Compound; Symmetry; Method; Bulk elastic modulus [GPa]
MgCd₅Se₄Te₂; P3m1; SOGGA; 48
In₃Na; Pm3̄m; PBEsol; 35